Computed values

## rutile GeO₂ (P4₂/mnm), Pt interstitial defect
HSE results
distance from the Pt atom to its nearest neighbour, O (charge +4): 1.91 Å
distance from the Pt atom to its nearest neighbour, O (charge +2): 1.90 Å
distance from the Pt atom to its nearest neighbour, O (charge +1): 1.94 Å
distance from the Pt atom to its nearest neighbour, O (charge 0): 1.90 Å

## ordered inverse spinel SnZn₂O₄ (P4₁22), Pt incorporated on the Sn sublattice
r²SCAN results
distance from the Pt atom to its nearest neighbour, O (charge +1): 1.98 Å
displacement of the Pt atom from the lattice site (charge +1): 0.06 Å
distance from the Pt atom to its nearest neighbour, O (charge 0): 2.02 Å
displacement of the Pt atom from the lattice site (charge 0): 0.06 Å

## ferroelectric LiNbO3 (R3c), interstitial Pt
DD-RSH-CAM results
remark: the guest may have taken a host atom's site
distance from the Pt atom to its nearest neighbour, O (charge +6): 1.94 Å
distance from the Pt atom to its nearest neighbour, O (charge +5): 1.94 Å
distance from the Pt atom to its nearest neighbour, O (charge +4): 1.97 Å
distance from the Pt atom to its nearest neighbour, O (charge +3): 2.00 Å
distance from the Pt atom to its nearest neighbour, O (charge +2): 2.02 Å

## cubic TiSrO₃ (Pm3̄m), Pt incorporated on the Ti sublattice
DD-RSH-CAM results
remark: this charge state isn't settled
distance from the Pt atom to its nearest neighbour, O (charge +4): 1.90 Å
displacement of the Pt atom from the lattice site (charge +4): 0.02 Å
distance from the Pt atom to its nearest neighbour, O (charge +1): 1.93 Å
displacement of the Pt atom from the lattice site (charge +1): 0.00 Å
distance from the Pt atom to its nearest neighbour, O (charge 0): 1.98 Å
displacement of the Pt atom from the lattice site (charge 0): 0.00 Å

## normal spinel Al₂MgO₄, Pt interstitial defect
DD-RSH-CAM results
remark: the guest may have taken a host atom's site
distance from the Pt atom to its nearest neighbour, O (charge +4): 1.97 Å

## Aurivillius-phase SrBi2Ta2O9 (Cmc21), Pt on Sr's site
DD-RSH-CAM results
distance from the Pt atom to its nearest neighbour, O (charge +2): 1.94 Å
displacement of the Pt atom from the lattice site (charge +2): 0.82 Å
distance from the Pt atom to its nearest neighbour, O (charge 0): 2.01 Å
displacement of the Pt atom from the lattice site (charge 0): 1.79 Å
distance from the Pt atom to its nearest neighbour, O (charge -2): 2.00 Å
displacement of the Pt atom from the lattice site (charge -2): 1.82 Å